Computed values

rhombohedral PdAu12In6 (space group R-3, no. 148)
functional: DFT-PBEsol
remark: without LO-TO splitting
ω_max(Γ): 176 cm-1